With DFT-r2SCAN, we obtain for ScHf3 in #44 a lightness in the CIE L*a*b* color space of 79, a CIE 1976 a* coordinate of -7, a CIE b* of 2 and a colour coordinate C* (CIELAB) of 7. With DFT-r2SCAN, we obtain for Zr2PtSi2 in #12 a lightness in the CIE L*a*b* color space of 76, a CIE 1976 a* coordinate of 0.00, a CIE b* of 5 and a colour coordinate C* (CIELAB) of 5. Calculations on ScZn2In in Amm2 with DFT-r2SCAN yield a lightness in the CIE L*a*b* color space of 81, a CIE 1976 a* coordinate of 1, a CIE b* of 4 and a colour coordinate C* (CIELAB) of 4. With DFT-r2SCAN, we obtain for Ni9GaSb2 in P4/mmm a lightness in the CIE L*a*b* color space of 84, a CIE 1976 a* coordinate of 0.00, a CIE b* of 11 and a colour coordinate C* (CIELAB) of 11. Calculations on Pt8CuGa2 in #12 with DFT-r2SCAN yield a lightness in the CIE L*a*b* color space of 84, a CIE 1976 a* coordinate of 0.00, a CIE b* of 6 and a colour coordinate C* (CIELAB) of 6. With DFT-r2SCAN, we obtain for CrUS3 in #62 a lightness in the CIE L*a*b* color space of 57, a CIE 1976 a* coordinate of 2, a CIE b* of -5 and a colour coordinate C* (CIELAB) of 5. With DFT-r2SCAN, we obtain for Ba2Mg15In2 in R-3m a lightness in the CIE L*a*b* color space of 91, a CIE 1976 a* coordinate of 0.00, a CIE b* of 0.00 and a colour coordinate C* (CIELAB) of 0.00. With DFT-r2SCAN, we obtain for Ni5RuZn6 in #65 a lightness in the CIE L*a*b* color space of 80, a CIE 1976 a* coordinate of -1, a CIE b* of 7 and a colour coordinate C* (CIELAB) of 7. With DFT-r2SCAN, we obtain for PdAg6Au in #187 a lightness in the CIE L*a*b* color space of 87, a CIE 1976 a* coordinate of -1, a CIE b* of 10 and a colour coordinate C* (CIELAB) of 11. Calculations on L12 Pd3Au in #221 with DFT-r2SCAN yield a lightness in the CIE L*a*b* color space of 84, a CIE 1976 a* coordinate of 1, a CIE b* of 3 and a colour coordinate C* (CIELAB) of 3. Calculations on Ca2Pd5Cu2Ge in #127 with DFT-r2SCAN yield a lightness in the CIE L*a*b* color space of 79, a CIE 1976 a* coordinate of 1, a CIE b* of 2 and a colour coordinate C* (CIELAB) of 3. Calculations on Ba2GaSn3 in #8 with DFT-r2SCAN yield a lightness in the CIE L*a*b* color space of 73, a CIE 1976 a* coordinate of -1, a CIE b* of -3 and a colour coordinate C* (CIELAB) of 3. With DFT-r2SCAN, we obtain for CuCoS4 in #10 a lightness in the CIE L*a*b* color space of 57, a CIE 1976 a* coordinate of -1, a CIE b* of -7 and a colour coordinate C* (CIELAB) of 7. With DFT-r2SCAN, we obtain for TaW2Mo5 in #139 a lightness in the CIE L*a*b* color space of 80, a CIE 1976 a* coordinate of 2, a CIE b* of -2 and a colour coordinate C* (CIELAB) of 3. With DFT-r2SCAN, we obtain for BaYPd2In4 in #38 a lightness in the CIE L*a*b* color space of 79, a CIE 1976 a* coordinate of 0.00, a CIE b* of -1 and a colour coordinate C* (CIELAB) of 1. Calculations on Y2AgO4 in #139 with DFT-r2SCAN yield a lightness in the CIE L*a*b* color space of 36, a CIE 1976 a* coordinate of 39, a CIE b* of 3 and a colour coordinate C* (CIELAB) of 39. With DFT-r2SCAN, we obtain for Ba4Zn3In in #139 a lightness in the CIE L*a*b* color space of 83, a CIE 1976 a* coordinate of 0.00, a CIE b* of -3 and a colour coordinate C* (CIELAB) of 3. Calculations on NiCu4Sn in #59 with DFT-r2SCAN yield a lightness in the CIE L*a*b* color space of 83, a CIE 1976 a* coordinate of 0.00, a CIE b* of 4 and a colour coordinate C* (CIELAB) of 4. With DFT-r2SCAN, we obtain for MgZnGa6 in P4/mmm a lightness in the CIE L*a*b* color space of 97, a CIE 1976 a* coordinate of 0.00, a CIE b* of 0.00 and a colour coordinate C* (CIELAB) of 0.00. With DFT-r2SCAN, we obtain for Sr2Pt4SnSb3 in #115 a lightness in the CIE L*a*b* color space of 77, a CIE 1976 a* coordinate of -1, a CIE b* of 13 and a colour coordinate C* (CIELAB) of 13. With DFT-r2SCAN, we obtain for SrLaPd2 in #38 a lightness in the CIE L*a*b* color space of 72, a CIE 1976 a* coordinate of 3, a CIE b* of 0.00 and a colour coordinate C* (CIELAB) of 3. Calculations on La2MgIr3Sb4 in #115 with DFT-r2SCAN yield a lightness in the CIE L*a*b* color space of 70, a CIE 1976 a* coordinate of 1, a CIE b* of -2 and a colour coordinate C* (CIELAB) of 2. Calculations on WAs2 in C2/m with DFT-r2SCAN yield a lightness in the CIE L*a*b* color space of 73, a CIE 1976 a* coordinate of 0.00, a CIE b* of 1 and a colour coordinate C* (CIELAB) of 1. Calculations on Tb4CoCd in #216 with DFT-r2SCAN yield a lightness in the CIE L*a*b* color space of 79, a CIE 1976 a* coordinate of -1, a CIE b* of -5 and a colour coordinate C* (CIELAB) of 5.